Simulation summary

When a Zn atom (neighbours O at 1.99, 1.99, 2.07, 2.14 and 2.31 Å; H at 1.80 Å; nearest metal Zn at 2.50 Å; 1.8 Å from the defect) at interstitial H (charge 0; as H on metal; nearest metals Zn at 1.8 Å, Zn at 1.8 Å, Zn at 1.8 Å, In at 2.9 Å and Zn at 3.3 Å) in amorphous indium gallium zinc oxide with an atomic ratio of In:Ga:Zn = 5:1:6 is calculated with r²SCAN (remark: a learned potential made the glass; the structure isn't a minimum in HSE06; this form is never the stable one in HSE06), the atomic s spin population ρ_s in the PAW sphere is -0.007 electrons, the p component of the local spin magnetization in the PAW sphere is -0.006 electrons and the d-projected spin population within the atomic PAW sphere is 0.049 electrons.

When a Ga atom (neighbours O at 1.87, 1.87 and 1.89 Å; nearest metal Ga at 3.19 Å; 1.9 Å from the defect) with the most spin in its sphere at an O vacancy (charge +1; the missing O was bonded to 1 In and 3 Ga; nearest metals Ga at 1.9 Å, Ga at 2.2 Å, Ga at 2.3 Å, In at 2.5 Å and Ga at 3.4 Å) in amorphous In-Ga oxide (In:Ga = 1:5) is calculated with r²SCAN (remark: a learned potential made the glass; this form is never the stable one in HSE06), the atomic s spin population ρ_s in the PAW sphere is 0.110 electrons, the p component of the local spin magnetization in the PAW sphere is 0.081 electrons and the d-projected spin population within the atomic PAW sphere is 0.011 electrons.

When an H atom (neighbours Ga at 1.66 Å (which has 3 O), Zn at 1.80 Å (3 O); nearest O at 2.51 and 2.71 Å) at an O vacancy holding one H (charge 0; as H on metal; the missing O was bonded to 2 Ga and 1 Zn; nearest metals Ga at 1.7 Å, Ga at 2.1 Å, Zn at 2.2 Å, Ga at 3.1 Å and Ga at 3.3 Å) in amorphous oxide of Ga and Zn in the atomic ratio 2:1 is calculated with HSE06 on r2SCAN geometries (remark: a learned potential made the glass; it may ionize in a larger cell; this form is never the stable one in HSE06), the atomic s spin population ρ_s in the PAW sphere is 0.011 electrons.

We ran LAK on r2SCAN geometries on an O atom (neighbours Ga at 1.84 Å (which has 4 O), Zn at 1.96 Å (4 O), In at 2.15 Å (4 O); 2.68 Å from the defect) at an O vacancy (charge +1; the missing O was bonded to 2 In and 1 Ga; nearest metals In at 1.1 Å, In at 2.4 Å, Ga at 2.9 Å, Ga at 3.3 Å and Zn at 3.7 Å) in amorphous InGaZnO4 quenched at 270 K/ps (remark: a learned potential made the glass; the structure isn't a minimum in HSE06; this form is never the stable one in HSE06) and found that its atomic s spin population ρ_s in the PAW sphere is 0.009 electrons and its p component of the local spin magnetization in the PAW sphere is 0.069 electrons.

We ran HSE06 on r2SCAN geometries on a Zn atom (neighbours O at 1.89, 1.95 and 2.01 Å; nearest metal Ga at 2.62 Å; 2.51 Å from the defect) at an O vacancy holding one H (charge 0; as H on metal; the missing O was bonded to 2 Ga and 1 Zn; nearest metals Ga at 1.6 Å, Ga at 1.9 Å, Zn at 2.5 Å, Zn at 3.0 Å and Zn at 3.3 Å) in amorphous Ga-Zn oxide (Ga:Zn = 1:1) (remark: a learned potential made the glass; this form is never the stable one in HSE06) and found that its atomic s spin population ρ_s in the PAW sphere is 0.028 electrons, its p component of the local spin magnetization in the PAW sphere is 0.051 electrons and its d-projected spin population within the atomic PAW sphere is 0.020 electrons.

We ran LAK on r2SCAN geometries on a Zn atom (neighbours O at 1.90, 1.96, 2.07 and 2.34 Å; nearest metal Ga at 3.04 Å; 2.32 Å from the defect) at an O vacancy (charge +1; the missing O was bonded to 1 In, 2 Ga and 1 Zn; nearest metals Ga at 1.8 Å, Zn at 2.3 Å, Ga at 2.4 Å, In at 2.5 Å and Ga at 3.6 Å) in amorphous indium gallium zinc oxide with an atomic ratio of In:Ga:Zn = 1:2:1 (remark: a learned potential made the glass; this form is never the stable one in HSE06) and found that its atomic s spin population ρ_s in the PAW sphere is 0.004 electrons, its p component of the local spin magnetization in the PAW sphere is 0.007 electrons and its d-projected spin population within the atomic PAW sphere is 0.007 electrons.

We ran HSE06 on r2SCAN geometries on an H atom (nearest O at 0.979 and 2.42 Å; its O has Ga at 2.11 Å (which has 5 O), Ga at 2.13 Å (5 O), Ga at 2.24 Å (6 O)) at interstitial H (charge 0; as a hydroxyl; nearest metals Ga at 2.2 Å, Ga at 2.6 Å, Ga at 2.7 Å, Ga at 2.7 Å and Ga at 2.7 Å) in glassy Ga2O3 (remark: a learned potential made the glass; this form is never the stable one in HSE06) and found that its atomic s spin population ρ_s in the PAW sphere is -0.004 electrons.

We ran r²SCAN on a Zn atom (neighbours O at 1.88, 1.97 and 1.99 Å; nearest metal Zn at 2.84 Å; 2.11 Å from the defect) at an O vacancy (charge +1; the missing O was bonded to 4 Zn; nearest metals Zn at 1.8 Å, Zn at 2.1 Å, Zn at 2.7 Å, Zn at 2.8 Å and Ga at 3.5 Å) in amorphous indium gallium zinc oxide with an atomic ratio of In:Ga:Zn = 1:3:6 (remark: a learned potential made the glass; this form is never the stable one in HSE06) and found that its atomic s spin population ρ_s in the PAW sphere is 0.047 electrons, its p component of the local spin magnetization in the PAW sphere is 0.050 electrons and its d-projected spin population within the atomic PAW sphere is 0.008 electrons.

When an H atom (neighbours Ga at 1.55 Å (which has 3 O); nearest O at 2.81 and 2.82 Å) at an O vacancy holding two H (charge +1; as two H on metals; the missing O was bonded to 1 In and 2 Ga; nearest metals Ga at 1.8 Å, In at 2.4 Å, In at 3.1 Å, Ga at 3.3 Å and Ga at 3.4 Å) in amorphous In-Ga oxide (In:Ga = 1:2) is calculated with r²SCAN (remark: a learned potential made the glass; this form is never the stable one in HSE06), the atomic s spin population ρ_s in the PAW sphere is 0.006 electrons.

We ran r²SCAN on an O atom (neighbours Zn at 1.92 Å (which has 4 O), Zn at 1.97 Å (4 O), Zn at 1.97 Å (4 O); 2.54 Å from the defect) at interstitial H (charge 0; as H on metal; nearest metals Zn at 1.8 Å, Zn at 1.8 Å, Zn at 2.0 Å, Zn at 2.6 Å and Ga at 2.8 Å) in amorphous oxide of Ga and Zn in the atomic ratio 1:2 (remark: a learned potential made the glass; the structure isn't a minimum in HSE06; this form is never the stable one in HSE06) and found that its atomic s spin population ρ_s in the PAW sphere is 0.003 electrons and its p component of the local spin magnetization in the PAW sphere is 0.138 electrons.

When an O atom (neighbours Zn at 1.91 Å (which has 3 O), Zn at 1.97 Å (4 O), Zn at 1.99 Å (4 O), In at 2.42 Å (6 O); 2.49 Å from the defect) at an O vacancy holding two H (charge +1; as two H on metals; the missing O was bonded to 2 In and 2 Zn; nearest metals Zn at 1.8 Å, Zn at 2.4 Å, In at 2.5 Å, In at 2.6 Å and Zn at 2.7 Å) in amorphous In-Zn oxide (In:Zn = 1:3) is calculated with r²SCAN (remark: a learned potential made the glass; the structure isn't a minimum in HSE06; this form is never the stable one in HSE06), the atomic s spin population ρ_s in the PAW sphere is 0.004 electrons and the p component of the local spin magnetization in the PAW sphere is 0.128 electrons.

When an In atom (neighbours O at 2.07, 2.13, 2.26 and 2.29 Å; nearest metal Zn at 2.93 Å; 1.61 Å from the defect) with the most spin in its sphere at an O vacancy (charge +1; the missing O was bonded to 3 In and 1 Ga; nearest metals In at 1.6 Å, Ga at 2.0 Å, In at 2.5 Å, In at 2.7 Å and Zn at 3.3 Å) in amorphous In-Ga-Zn oxide (In:Ga:Zn = 3:2:1) is calculated with LAK on r2SCAN geometries (remark: a learned potential made the glass; it may ionize in a larger cell; this form is never the stable one in HSE06), the atomic s spin population ρ_s in the PAW sphere is 0.102 electrons, the p component of the local spin magnetization in the PAW sphere is 0.028 electrons and the d-projected spin population within the atomic PAW sphere is -0.002 electrons.

We ran LAK on r2SCAN geometries on an O atom (neighbours Ga at 1.86 Å (which has 4 O), Zn at 1.94 Å (3 O), Zn at 2.05 Å (4 O), Zn at 2.06 Å (4 O); 2.91 Å from the defect) at an O vacancy (charge +1; the missing O was bonded to 2 In and 2 Zn; nearest metals Zn at 1.8 Å, Zn at 1.9 Å, In at 2.2 Å, In at 2.6 Å and Ga at 3.3 Å) in amorphous In-Ga-Zn oxide (In:Ga:Zn = 2:1:2) (remark: a learned potential made the glass; it may ionize in a larger cell; this form is never the stable one in HSE06) and found that its atomic s spin population ρ_s in the PAW sphere is 0.007 electrons and its p component of the local spin magnetization in the PAW sphere is 0.049 electrons.

We ran HSE06 on r2SCAN geometries on an In atom (neighbours O at 2.04, 2.05, 2.09 and 2.24 Å; nearest metal Zn at 2.98 Å; 2.43 Å from the defect) at an O vacancy (charge +1; the missing O was bonded to 4 In; nearest metals In at 2.2 Å, In at 2.3 Å, In at 2.4 Å and In at 2.7 Å) in amorphous indium gallium zinc oxide with an atomic ratio of In:Ga:Zn = 10:1:1 (remark: a learned potential made the glass; it may ionize in a larger cell; this form is never the stable one in HSE06) and found that its atomic s spin population ρ_s in the PAW sphere is 0.010 electrons, its p component of the local spin magnetization in the PAW sphere is 0.000 electrons and its d-projected spin population within the atomic PAW sphere is 0.000 electrons.

When an In atom (neighbours O at 2.04, 2.12, 2.13, 2.30, 2.36 and 2.38 Å; nearest metal Zn at 2.99 Å; 3.72 Å from the defect) at an O vacancy (charge +1; the missing O was bonded to 1 In and 3 Zn; nearest metals Zn at 1.9 Å, In at 1.9 Å, Zn at 2.3 Å, Zn at 2.5 Å and Zn at 3.5 Å) in amorphous indium gallium zinc oxide with an atomic ratio of In:Ga:Zn = 1:1:2 is calculated with r²SCAN (remark: a learned potential made the glass; this form is never the stable one in HSE06), the atomic s spin population ρ_s in the PAW sphere is 0.001 electrons, the p component of the local spin magnetization in the PAW sphere is 0.000 electrons and the d-projected spin population within the atomic PAW sphere is 0.001 electrons.

We ran HSE06 on r2SCAN geometries on a Ga atom (neighbours O at 1.86, 1.87, 2.00 and 2.09 Å; nearest metal Ga at 3.01 Å; 1.81 Å from the defect) with the most spin in its sphere at an O vacancy (charge +1; the missing O was bonded to 3 Ga; nearest metals Ga at 1.8 Å, Ga at 2.0 Å, Ga at 2.2 Å, Ga at 3.1 Å and Zn at 3.1 Å) in amorphous In-Ga-Zn oxide (In:Ga:Zn = 1:4:1) (remark: a learned potential made the glass; it may ionize in a larger cell; this form is never the stable one in HSE06) and found that its atomic s spin population ρ_s in the PAW sphere is 0.123 electrons, its p component of the local spin magnetization in the PAW sphere is 0.081 electrons and its d-projected spin population within the atomic PAW sphere is 0.006 electrons.